Simulation summary

## amorphous InGaZnO₄ generated with a cooling rate of 3 K/ps, O atom (bonded to 3 In and 1 Ga at 1.95 to 2.26 Å), defect-free, quenched sample 7
HSE06 on r2SCAN geometries results
remark: such values missed their lab check; a learned potential made the glass
¹⁷O C_Q: 2.59 MHz